Relaxed structures from a DFT study of these cases:
- an O vacancy with 2 N in place of 2 O beside it near the interface of orthorhombic Hf0.5Zr0.5O2(100) on amorphous Al2O3
- an O vacancy near the interface of orthorhombic Hf0.5Zr0.5O2(100) on amorphous Al2O3

They can include metastable forms and reference structures, such as a clean host or a free molecule. Learned potentials proposed many of the starting structures, and made any amorphous part.

A periodic cell (Al54Hf25N2O178Zr25, charge -2), relaxed in r2SCAN:
284
Lattice="11.3069 0 0 0.0483 11.343 0 0 0 24.4208" pbc="T T T"
O 7.112 3.972 0.046
O 6.2 1.607 0.079
O 3.629 8.193 0.111
O 7.537 8.691 0.109
O 4.481 10.796 0.091
O 1.388 3.415 0.153
O 4.694 4.489 0.205
O 8.623 6.122 0.154
O 10.087 10.087 0.388
O 8.968 2.183 0.484
O 11.128 6.449 0.512
O 1.801 10.996 0.531
Zr 6.418 11.115 0.938
Zr 1.907 1.658 1.137
Zr 8.864 4.263 1.149
Zr 4.143 6.398 1.051
Zr 11.099 8.318 1.23
Hf 1.079 5.073 1.417
Hf 9.869 0.626 1.548
Hf 5.54 3.055 1.453
Hf 7.546 7.22 1.501
Hf 3.249 9.746 1.455
O 3.785 1.836 1.785
O 8.163 10.956 1.951
O 10.653 4.038 2.057
O 1.548 8.606 2.058
O 5.926 6.165 2.216
O 9.437 7.93 2.409
O 0.409 1.149 2.495
O 2.796 5.649 2.525
O 5.087 10.224 2.46
O 7.305 3.422 2.559
O 6.06 1.229 2.688
O 3.863 8.008 2.719
O 1.628 3.407 2.774
O 8.364 5.68 2.786
O 10.562 10.29 2.86
O 0.368 6.416 3.083
O 7.085 8.547 3.092
O 2.639 10.951 3.112
O 9.383 1.773 3.206
O 4.867 3.944 3.208
Zr 4.343 0.66 3.723
Zr 8.793 9.672 3.711
Zr 11.142 2.905 3.787
Zr 2.11 7.446 3.789
Zr 6.581 5.145 3.871
Hf 7.549 1.86 4.077
Hf 3.065 4.099 4.118
Hf 9.875 6.384 4.073
Hf 5.318 8.674 4.083
Hf 0.797 10.912 4.101
O 3.155 2.034 4.606
O 9.983 4.348 4.643
O 0.926 8.871 4.627
O 7.698 11.131 4.601
O 5.425 6.63 4.683
O 0.128 1.293 5.126
O 2.398 5.841 5.127
O 9.2 8.11 5.074
O 4.673 10.409 5.105
O 6.922 3.549 5.189
O 5.79 1.323 5.357
O 1.297 3.567 5.397
O 8.083 5.849 5.37
O 3.541 8.148 5.361
O 10.355 10.384 5.43
O 8.824 2.033 5.82
O 4.332 4.304 5.83
O 11.115 6.576 5.793
O 6.61 8.867 5.785
O 2.069 11.096 5.823
Zr 1.928 1.802 6.42
Zr 8.728 4.102 6.423
Zr 4.209 6.39 6.419
Zr 10.987 8.644 6.409
Zr 6.493 10.923 6.392
Hf 9.963 0.627 6.736
Hf 0.951 5.162 6.738
Hf 7.74 7.437 6.715
Hf 3.244 9.714 6.742
Hf 5.476 2.892 6.755
O 6.068 6.26 7.235
O 3.772 1.716 7.264
O 10.567 3.988 7.279
O 1.521 8.592 7.269
O 8.303 10.826 7.275
O 0.437 1.122 7.736
O 2.724 5.668 7.714
O 9.5 7.961 7.731
O 7.249 3.423 7.778
O 5.032 10.222 7.771
O 6.131 1.168 8.023
O 1.59 3.405 8.043
O 8.433 5.686 7.979
O 3.889 7.975 7.97
O 10.626 10.218 8.041
O 0.347 6.307 8.429
O 7.14 8.53 8.441
O 9.37 1.776 8.475
O 4.876 3.978 8.483
O 2.657 10.8 8.492
Zr 6.611 5.183 9.044
Zr 2.099 7.417 9.019
Zr 4.378 0.58 9.053
Zr 11.088 2.875 9.056
Zr 8.826 9.723 9.096
Hf 0.806 10.787 9.341
Hf 7.569 1.875 9.425
Hf 3.08 4.019 9.38
Hf 9.852 6.417 9.356
Hf 5.365 8.597 9.419
O 5.323 6.551 9.792
O 3.143 1.955 9.884
O 0.883 8.793 9.901
O 7.69 11.185 9.935
O 10.05 4.382 9.971
O 2.364 5.74 10.24
O 0.138 1.199 10.312
O 6.948 3.601 10.383
O 9.275 8.135 10.359
O 8.035 5.906 10.543
O 4.712 10.349 10.456
O 3.488 8.1 10.613
O 5.706 1.364 10.716
O 1.284 3.475 10.711
O 10.309 10.438 10.684
O 6.713 8.87 11.046
O 8.867 2.078 11.13
O 4.262 4.199 11.203
O 11.074 6.603 11.178
O 2.041 10.916 11.193
Zr 1.875 1.561 11.523
Zr 4.064 6.298 11.62
Zr 8.611 4.221 11.663
Zr 10.923 8.703 11.723
Zr 6.49 10.889 11.74
Hf 0.797 5.072 11.876
Hf 9.999 0.715 12.096
Hf 7.803 7.428 12.095
Hf 3.387 9.565 12.133
Hf 5.342 2.78 12.227
O 5.862 6.542 12.343
O 10.479 4.115 12.64
O 8.434 10.845 12.647
O 3.429 1.934 12.727
O 2.312 5.938 12.765
O 0.399 1.639 12.931
O 1.391 8.588 12.85
O 7.096 3.445 12.975
O 8.377 5.681 13.128
O 5.122 10.061 13.089
O 6.2 1.013 13.232
N 9.486 8.165 13.171
O 3.813 7.756 13.272
O 10.9 10.412 13.335
O 9.431 2.01 13.881
O 2.826 10.444 13.918
Al 10.98 2.992 13.957
O 1.386 3.841 13.954
Al 5.691 7.592 13.961
Al 9.198 9.836 14.001
O 4.392 3.738 14.128
Al 2.119 7.198 14.06
Al 2.886 2.822 14.18
Al 1.165 9.908 14.253
Al 7.908 2.737 14.352
O 0.306 6.414 14.517
Al 10.12 7.386 14.749
Al 6.5 0.292 14.819
Al 7.688 5.751 14.757
O 5.93 5.89 14.837
Al 4.24 9.964 15.011
Al 4.452 5.083 15.232
O 7.979 10.561 15.195
O 1.703 8.434 15.334
O 8.111 4.136 15.424
Al 0.978 4.994 15.408
O 2.774 5.807 15.371
N 5.179 8.465 15.449
O 7.067 1.781 15.514
O 2.427 1.956 15.524
O 10.171 9.038 15.534
O 10.822 3.892 15.598
O 0.783 10.963 15.69
O 8.919 6.59 15.789
O 5.159 11.334 15.808
Al 1.833 0.757 16.544
O 3.18 10.154 16.56
Al 9.384 4.021 16.653
Al 11.108 9.949 16.706
Al 6.095 8.168 16.946
Al 8.301 10.273 16.924
O 4.436 4.828 16.992
Al 2.347 8.69 16.964
Al 7.389 1.972 17.198
O 1.192 5.233 17.245
O 9.143 2.341 17.265
O 7.867 8.641 17.362
Al 2.946 5.678 17.486
O 6.661 6.464 17.461
O 9.881 10.896 17.52
Al 4.447 11.062 17.501
Al 8.556 6.902 17.671
O 7.389 0.27 17.753
O 0.587 1.33 17.755
O 3.126 7.395 17.824
O 2.943 0.765 17.946
O 6.511 3.217 17.914
Al 5.969 4.854 17.895
O 0.842 9.175 17.895
O 5.335 9.446 17.944
O 9.012 5.089 18.013
Al 10.214 1.232 18.138
O 10.359 7.167 18.284
Al 0.233 5.855 18.606
O 5.16 0.339 19.012
Al 1.722 1.109 19.202
O 3.141 5.355 19.322
Al 0.097 8.327 19.338
Al 6.957 0.086 19.472
O 1.236 6.97 19.539
Al 5.02 9.213 19.617
O 10.214 2.069 19.746
O 5.895 4.94 19.671
O 8.006 6.826 19.734
O 1.694 2.853 19.779
O 10.869 4.721 19.784
Al 3.081 7.24 19.778
O 5.008 7.481 19.896
O 3.25 9.207 19.882
Al 9.063 5.142 19.953
O 0.586 11.209 20.035
O 8.755 0.134 20.14
O 9.879 8.909 20.162
O 4.477 2.848 20.336
O 8.165 3.693 20.328
Al 3.078 3.891 20.254
Al 6.333 6.464 20.329
Al 4.504 1.094 20.441
O 6.836 1.634 20.364
Al 0.082 3.18 20.404
O 6.432 10.005 20.363
Al 6.312 3.381 20.453
O 2.823 0.555 20.556
Al 8.619 1.951 20.64
Al 10.282 10.606 20.677
Al 2.084 10.255 20.769
O 0.867 8.938 20.999
Al 8.928 7.708 21.137
O 9.342 6.003 21.57
O 3.068 7.171 21.827
O 2.533 4.301 21.95
O 5.049 0.315 21.977
O 7.771 8.721 22.047
O 0.212 2.756 22.119
O 6.442 6.264 22.075
Al 6.358 10.307 22.106
O 6.25 3.53 22.273
O 8.75 2.065 22.409
Al 0.29 8.118 22.425
O 2.803 10.108 22.442
O 10.33 10.569 22.43
O 0.482 6.358 22.451
Al 2.142 5.907 22.649
O 5.323 8.911 22.572
Al 3.619 8.565 22.803
Al 1.793 2.983 22.907
O 9.887 7.992 22.924
Al 3.667 0.163 23.088
Al 6.611 7.786 23.11
Al 10.068 6.007 23.294
O 2.735 1.608 23.39
Al 7.299 2.502 23.388
Al 10.187 2.475 23.425
Al 6.058 4.989 23.393
Al 8.867 9.59 23.415
O 7.457 10.883 23.396
O 10.037 4.23 23.773
O 0.832 8.94 23.849
Al 0.263 10.685 23.835
O 11.146 1.11 24.242
O 5.922 6.694 24.327
O 2.418 5.846 24.382

A periodic cell (Al54Hf25N2O178Zr25), relaxed in r2SCAN:
284
Lattice="11.3069 0 0 0.0483 11.343 0 0 0 24.4208" pbc="T T T"
O 7.114 3.953 0.011
O 6.197 1.597 0.067
O 3.632 8.187 0.109
O 7.533 8.691 0.106
O 4.484 10.793 0.082
O 1.393 3.398 0.17
O 4.698 4.483 0.206
O 8.621 6.117 0.156
O 10.088 10.079 0.381
O 9.013 2.186 0.522
O 11.132 6.444 0.515
O 1.801 10.979 0.533
Zr 6.431 11.094 0.903
Zr 4.146 6.391 1.04
Zr 1.915 1.634 1.13
Zr 8.865 4.254 1.135
Zr 11.105 8.316 1.216
Hf 5.545 3.046 1.442
Hf 1.081 5.067 1.412
Hf 3.255 9.741 1.443
Hf 9.882 0.617 1.538
Hf 7.55 7.218 1.492
O 3.791 1.834 1.795
O 8.168 10.952 1.953
O 10.648 4.061 2.074
O 1.551 8.607 2.06
O 5.924 6.179 2.22
O 9.44 7.929 2.407
O 0.413 1.151 2.494
O 7.307 3.426 2.544
O 2.798 5.651 2.526
O 5.092 10.224 2.455
O 6.071 1.229 2.685
O 3.865 8.012 2.73
O 1.629 3.409 2.785
O 8.364 5.683 2.798
O 10.575 10.281 2.861
O 0.374 6.424 3.097
O 7.091 8.55 3.096
O 2.645 10.963 3.107
O 9.393 1.769 3.216
O 4.875 3.949 3.207
Zr 4.349 0.667 3.699
Zr 8.793 9.677 3.688
Zr 11.138 2.913 3.772
Zr 2.111 7.453 3.778
Zr 6.582 5.15 3.857
Hf 7.557 1.865 4.053
Hf 3.07 4.109 4.1
Hf 9.879 6.394 4.06
Hf 5.324 8.684 4.07
Hf 0.804 10.922 4.085
O 3.172 2.046 4.616
O 0.949 8.888 4.643
O 7.71 11.141 4.609
O 9.995 4.363 4.658
O 5.445 6.643 4.698
O 0.143 1.303 5.125
O 2.412 5.85 5.128
O 9.211 8.12 5.075
O 4.682 10.419 5.104
O 6.935 3.554 5.176
O 5.796 1.336 5.359
O 1.303 3.583 5.405
O 8.087 5.859 5.396
O 3.552 8.158 5.384
O 10.364 10.4 5.432
O 8.841 2.056 5.821
O 4.348 4.329 5.834
O 11.13 6.598 5.808
O 6.623 8.884 5.794
O 2.085 11.114 5.827
Zr 1.942 1.818 6.398
Zr 8.744 4.11 6.404
Zr 4.224 6.403 6.403
Zr 10.998 8.662 6.391
Zr 6.504 10.937 6.368
Hf 9.982 0.647 6.711
Hf 5.487 2.908 6.724
Hf 0.974 5.183 6.711
Hf 7.758 7.459 6.703
Hf 3.254 9.737 6.727
O 3.779 1.76 7.283
O 10.578 4.046 7.299
O 6.068 6.311 7.273
O 1.53 8.624 7.298
O 8.312 10.862 7.288
O 0.445 1.15 7.733
O 2.733 5.699 7.717
O 9.516 7.976 7.733
O 7.244 3.456 7.758
O 5.037 10.249 7.771
O 6.135 1.2 8.029
O 1.609 3.434 8.046
O 8.431 5.711 8.027
O 3.907 7.997 8.018
O 10.631 10.242 8.045
O 7.156 8.576 8.45
O 9.387 1.829 8.464
O 4.892 4.039 8.493
O 0.386 6.324 8.469
O 2.668 10.841 8.5
Zr 4.378 0.631 9.039
Zr 11.098 2.914 9.031
Zr 6.61 5.205 9.024
Zr 2.11 7.457 9.018
Zr 8.818 9.771 9.072
Hf 3.086 4.07 9.349
Hf 9.894 6.417 9.333
Hf 0.81 10.824 9.314
Hf 7.586 1.923 9.379
Hf 5.372 8.669 9.386
O 3.179 2.03 9.915
O 5.436 6.627 9.907
O 0.898 8.826 9.94
O 7.727 11.261 9.935
O 10.058 4.406 9.994
O 2.47 5.8 10.246
O 0.151 1.233 10.298
O 9.288 8.141 10.342
O 7.016 3.646 10.354
O 4.741 10.393 10.437
O 8.085 5.919 10.628
O 5.716 1.425 10.734
O 1.292 3.544 10.713
O 3.53 8.135 10.674
O 10.325 10.458 10.684
O 6.818 9.003 11.025
O 8.879 2.123 11.138
O 4.368 4.307 11.248
O 11.053 6.637 11.25
O 2.068 10.974 11.188
Zr 1.859 1.623 11.498
Zr 4.097 6.353 11.621
Zr 8.628 4.188 11.683
Zr 10.954 8.759 11.727
Zr 6.528 10.994 11.731
Hf 0.786 5.09 11.927
Hf 7.865 7.512 11.865
Hf 9.989 0.723 12.084
Hf 3.378 9.656 12.103
Hf 5.324 2.802 12.257
O 5.984 6.951 12.478
O 8.454 10.891 12.645
O 3.418 1.927 12.733
O 10.435 4.136 12.661
O 2.357 5.965 12.715
O 1.409 8.6 12.82
O 0.384 1.641 12.931
O 7.081 3.57 13.002
O 5.137 10.111 13.031
N 9.346 8.271 13.144
O 6.26 1.102 13.264
O 8.457 5.853 13.325
O 10.934 10.395 13.344
O 3.753 7.747 13.402
O 1.36 3.856 13.85
O 9.393 2.015 13.859
Al 10.947 2.977 13.944
O 2.849 10.414 13.93
Al 2.021 7.19 14.024
Al 2.848 2.84 14.149
O 4.38 3.71 14.124
Al 5.395 7.495 14.054
Al 9.227 9.908 14.081
Al 9.812 6.858 14.249
Al 7.839 2.679 14.337
O 0.223 6.287 14.296
Al 1.183 9.908 14.288
O 5.817 5.877 14.789
Al 6.448 0.316 14.869
Al 7.578 5.637 14.912
Al 4.32 9.943 14.972
O 7.894 10.606 15.147
Al 4.356 5.014 15.258
O 2.711 5.781 15.303
O 1.54 8.378 15.324
N 5.635 8.65 15.311
Al 0.966 4.961 15.381
O 8.095 4.068 15.451
O 7.003 1.806 15.556
O 2.332 2.205 15.602
O 10.807 3.871 15.566
O 8.854 6.612 15.73
O 9.939 9.392 15.692
O 0.868 11.007 15.722
O 5.002 0.049 15.776
Al 1.72 0.958 16.548
O 3.327 9.847 16.488
Al 9.389 3.957 16.672
Al 11.142 10.039 16.763
Al 8.501 10.198 16.809
Al 6.24 8.197 16.94
O 4.403 4.8 16.998
Al 2.274 8.589 16.952
Al 7.376 1.915 17.237
O 1.167 5.202 17.223
O 9.131 2.314 17.29
O 6.695 6.408 17.336
O 7.941 8.623 17.411
Al 4.4 10.953 17.456
Al 2.911 5.599 17.577
O 7.45 0.191 17.7
Al 8.619 6.899 17.654
O 9.959 10.941 17.679
O 0.565 1.484 17.794
O 3.111 7.317 17.791
O 2.834 0.573 17.854
O 6.512 3.2 17.927
Al 5.965 4.836 17.889
O 0.848 9.16 17.9
O 5.364 9.371 17.919
O 9.052 5.078 17.982
Al 10.21 1.262 18.211
O 10.374 7.152 18.277
Al 0.21 5.822 18.603
O 5.151 0.309 18.915
Al 1.726 1.068 19.205
Al 0.103 8.303 19.337
Al 6.971 0.018 19.401
O 3.125 5.306 19.36
O 1.238 6.934 19.521
O 5.884 4.935 19.649
Al 5.02 9.158 19.589
O 7.999 6.789 19.711
O 10.192 2.044 19.816
O 1.701 2.806 19.817
O 10.861 4.684 19.783
Al 3.076 7.213 19.795
O 5.001 7.432 19.882
O 3.251 9.161 19.853
Al 9.055 5.11 19.958
O 0.596 11.195 20.026
O 8.721 0.101 20.184
O 9.886 8.882 20.162
O 6.799 1.59 20.31
O 4.478 2.811 20.292
O 8.143 3.66 20.31
Al 3.078 3.842 20.293
Al 6.334 6.44 20.337
O 6.405 9.981 20.333
Al 4.564 1.054 20.39
Al 0.084 3.154 20.429
Al 6.295 3.355 20.397
O 2.873 0.507 20.494
Al 8.581 1.909 20.661
Al 2.102 10.226 20.746
Al 10.275 10.59 20.659
O 0.883 8.912 20.983
Al 8.922 7.69 21.122
O 9.335 5.985 21.562
O 3.069 7.154 21.824
O 5.069 0.303 21.959
O 2.538 4.279 21.972
O 7.769 8.713 22.032
O 0.204 2.746 22.143
O 6.451 6.255 22.075
Al 6.371 10.285 22.076
O 6.207 3.527 22.232
O 8.714 2.059 22.429
O 0.479 6.348 22.447
Al 0.285 8.111 22.413
O 2.812 10.099 22.424
O 10.34 10.546 22.416
Al 2.138 5.894 22.649
O 5.325 8.899 22.563
Al 3.621 8.554 22.796
Al 1.787 2.966 22.922
O 9.883 7.975 22.922
Al 3.684 0.155 23.062
Al 6.612 7.78 23.106
Al 7.231 2.502 23.332
Al 10.068 6 23.286
O 2.736 1.588 23.385
Al 10.172 2.464 23.433
Al 6.051 4.982 23.378
Al 8.875 9.581 23.398
O 7.458 10.869 23.383
O 10.038 4.225 23.774
O 0.835 8.929 23.839
Al 0.267 10.674 23.818
O 11.151 1.092 24.233
O 5.923 6.685 24.323
O 2.419 5.838 24.382

A periodic cell (Al54Hf25N2O178Zr25, charge -1, net moment 1 μB), relaxed in r2SCAN:
284
Lattice="11.3069 0 0 0.0483 11.343 0 0 0 24.4208" pbc="T T T"
O 7.11 3.961 0.029
O 6.193 1.597 0.074
O 3.623 8.183 0.109
O 7.533 8.68 0.098
O 4.48 10.782 0.082
O 1.395 3.402 0.161
O 4.691 4.48 0.202
O 8.623 6.112 0.156
O 10.081 10.075 0.383
O 8.973 2.174 0.488
O 11.13 6.443 0.509
O 1.801 10.983 0.52
Zr 6.415 11.105 0.928
Zr 4.142 6.388 1.043
Zr 1.909 1.64 1.133
Zr 8.861 4.252 1.145
Zr 11.098 8.311 1.225
Hf 5.537 3.048 1.447
Hf 1.079 5.065 1.413
Hf 9.868 0.618 1.542
Hf 7.546 7.215 1.494
Hf 3.248 9.739 1.45
O 3.785 1.83 1.786
O 8.16 10.949 1.947
O 10.651 4.043 2.059
O 1.543 8.609 2.061
O 5.922 6.171 2.214
O 9.435 7.926 2.406
O 0.407 1.145 2.489
O 7.302 3.421 2.548
O 2.794 5.648 2.524
O 5.084 10.222 2.454
O 6.061 1.226 2.687
O 3.857 8.01 2.727
O 1.627 3.405 2.779
O 8.363 5.678 2.79
O 10.56 10.287 2.865
O 0.369 6.421 3.086
O 7.084 8.548 3.086
O 2.636 10.959 3.104
O 9.384 1.775 3.2
O 4.867 3.945 3.204
Zr 4.342 0.661 3.714
Zr 8.786 9.671 3.703
Zr 11.14 2.905 3.779
Zr 2.107 7.449 3.788
Zr 6.579 5.146 3.863
Hf 7.552 1.862 4.065
Hf 3.065 4.103 4.11
Hf 9.877 6.387 4.068
Hf 5.319 8.677 4.078
Hf 0.797 10.913 4.096
O 3.165 2.042 4.61
O 9.99 4.355 4.644
O 0.942 8.878 4.643
O 7.708 11.139 4.603
O 5.433 6.636 4.689
O 0.136 1.295 5.12
O 2.405 5.847 5.132
O 9.208 8.113 5.072
O 4.676 10.412 5.099
O 6.927 3.55 5.175
O 5.792 1.329 5.358
O 1.3 3.575 5.402
O 8.082 5.852 5.376
O 3.547 8.152 5.384
O 10.367 10.387 5.442
O 8.838 2.044 5.812
O 4.339 4.321 5.83
O 11.127 6.586 5.801
O 6.623 8.88 5.775
O 2.082 11.105 5.823
Zr 1.933 1.81 6.411
Zr 8.742 4.104 6.409
Zr 4.215 6.398 6.415
Zr 10.999 8.651 6.415
Zr 6.492 10.93 6.381
Hf 9.967 0.632 6.73
Hf 5.478 2.901 6.737
Hf 0.974 5.176 6.73
Hf 7.753 7.451 6.699
Hf 3.243 9.726 6.747
O 3.775 1.74 7.272
O 10.581 4.03 7.288
O 6.064 6.296 7.254
O 1.527 8.618 7.311
O 8.298 10.847 7.285
O 0.438 1.135 7.728
O 7.242 3.443 7.748
O 2.74 5.688 7.733
O 9.506 7.965 7.725
O 5.03 10.241 7.766
O 6.131 1.194 8.027
O 1.61 3.422 8.043
O 8.439 5.694 7.982
O 3.908 7.982 8.02
O 10.605 10.23 8.061
O 0.387 6.321 8.449
O 7.135 8.554 8.422
O 9.379 1.828 8.454
O 4.886 4.023 8.489
O 2.659 10.828 8.501
Zr 4.381 0.607 9.045
Zr 11.1 2.896 9.04
Zr 6.614 5.205 9.017
Zr 2.129 7.427 9.06
Zr 8.775 9.75 9.104
Hf 9.892 6.413 9.319
Hf 0.8 10.785 9.329
Hf 7.584 1.931 9.392
Hf 3.089 4.047 9.379
Hf 5.37 8.619 9.43
O 3.167 1.995 9.898
O 5.45 6.601 9.921
O 0.883 8.798 9.941
O 7.728 11.277 9.926
O 10.076 4.402 9.984
O 0.134 1.202 10.295
O 7.012 3.657 10.344
O 2.402 5.75 10.274
O 9.293 8.128 10.333
O 4.74 10.372 10.443
O 8.086 5.931 10.537
O 5.707 1.417 10.732
O 1.283 3.494 10.702
O 3.504 8.12 10.679
O 10.304 10.434 10.699
O 6.877 9.019 10.964
O 8.879 2.12 11.128
O 4.328 4.233 11.248
O 11.037 6.625 11.216
O 2.048 10.935 11.188
Zr 1.865 1.58 11.492
Zr 8.612 4.226 11.671
Zr 4.092 6.284 11.711
Zr 10.925 8.723 11.724
Zr 6.51 10.973 11.711
Hf 0.776 5.076 11.883
Hf 7.866 7.454 11.883
Hf 9.998 0.737 12.073
Hf 3.386 9.616 12.13
Hf 5.307 2.768 12.3
O 5.965 7.095 12.469
O 3.39 1.913 12.746
O 10.429 4.147 12.67
O 2.238 6.046 12.732
O 8.429 10.905 12.652
O 0.4 1.66 12.914
O 1.339 8.631 12.869
O 7.093 3.464 12.985
O 5.146 10.092 13.041
O 8.26 5.76 13.108
N 9.335 8.232 13.174
O 6.221 1.041 13.259
O 10.898 10.441 13.348
O 3.681 7.876 13.446
O 9.439 1.982 13.866
Al 10.97 2.99 13.943
O 1.365 3.893 13.862
O 2.838 10.473 13.931
Al 9.223 9.919 14.005
Al 2.005 7.226 14.069
Al 5.334 7.433 14.068
Al 2.828 2.826 14.168
O 4.408 3.604 14.194
Al 7.898 2.664 14.326
Al 1.178 9.942 14.268
O 0.234 6.415 14.516
Al 10.055 7.413 14.73
Al 6.489 0.272 14.839
Al 7.702 5.623 14.771
O 5.946 5.864 14.834
Al 4.309 9.935 14.962
Al 4.412 5.043 15.159
O 7.987 10.563 15.193
N 5.581 8.61 15.328
O 8.164 4.059 15.412
Al 0.955 4.986 15.396
O 2.728 5.786 15.351
O 1.591 8.442 15.358
O 7.07 1.757 15.524
O 10.158 9.057 15.518
O 2.244 2.156 15.579
O 10.836 3.847 15.589
O 8.832 6.617 15.736
O 0.806 10.986 15.719
O 5.061 0.022 15.783
O 3.325 9.911 16.509
Al 1.673 0.918 16.55
Al 9.414 3.934 16.675
Al 11.124 9.929 16.703
O 4.431 4.829 16.936
Al 6.203 8.171 16.944
Al 8.327 10.253 16.919
Al 2.3 8.634 16.976
Al 7.368 1.949 17.208
O 1.17 5.207 17.234
O 9.121 2.292 17.319
O 6.67 6.447 17.448
O 7.935 8.623 17.394
Al 2.929 5.627 17.471
O 9.896 10.869 17.519
Al 4.407 10.991 17.456
O 7.375 0.236 17.727
Al 8.572 6.871 17.677
O 0.507 1.4 17.806
O 3.122 7.341 17.792
O 2.83 0.618 17.856
O 6.492 3.213 17.892
Al 5.942 4.847 17.877
O 0.838 9.164 17.91
O 5.39 9.402 17.93
O 9.045 5.063 17.982
Al 10.152 1.174 18.242
O 10.364 7.15 18.265
Al 0.224 5.831 18.598
O 5.118 0.32 18.958
Al 1.692 1.07 19.194
O 3.133 5.315 19.302
Al 0.089 8.302 19.339
Al 6.928 0.062 19.433
O 1.236 6.948 19.524
Al 5.021 9.176 19.595
O 5.871 4.921 19.654
O 8.012 6.785 19.721
O 10.205 2.075 19.808
O 1.698 2.818 19.783
O 10.868 4.708 19.789
Al 3.082 7.205 19.759
O 3.246 9.174 19.845
O 5.004 7.449 19.887
Al 9.062 5.115 19.958
O 0.564 11.182 20.016
O 8.775 0.136 20.054
O 9.869 8.882 20.158
O 6.821 1.604 20.338
O 4.469 2.816 20.314
O 8.137 3.678 20.311
Al 3.075 3.863 20.252
Al 6.331 6.434 20.32
Al 4.497 1.062 20.416
Al 0.094 3.174 20.42
Al 6.29 3.36 20.435
O 6.413 10.002 20.352
O 2.818 0.515 20.506
Al 8.601 1.944 20.642
Al 2.085 10.22 20.745
Al 10.269 10.579 20.667
O 0.861 8.917 20.99
Al 8.923 7.682 21.139
O 9.334 5.977 21.573
O 3.064 7.155 21.817
O 2.535 4.286 21.945
O 5.033 0.301 21.961
O 7.762 8.704 22.031
O 0.215 2.753 22.134
O 6.442 6.247 22.065
Al 6.34 10.294 22.097
O 6.229 3.514 22.257
O 8.732 2.051 22.409
O 0.478 6.341 22.447
Al 0.286 8.1 22.42
O 2.802 10.091 22.42
O 10.307 10.558 22.419
Al 2.139 5.893 22.642
O 5.315 8.894 22.562
Al 3.612 8.547 22.797
Al 1.796 2.975 22.914
O 9.88 7.976 22.913
Al 3.659 0.145 23.081
Al 6.605 7.772 23.099
Al 10.066 5.992 23.293
O 2.732 1.592 23.381
Al 7.276 2.493 23.373
Al 10.18 2.463 23.422
Al 6.05 4.976 23.382
Al 8.857 9.577 23.405
O 7.444 10.87 23.382
O 10.035 4.217 23.774
O 0.825 8.932 23.839
Al 0.252 10.674 23.824
O 11.14 1.095 24.234
O 5.918 6.681 24.317
O 2.417 5.834 24.376
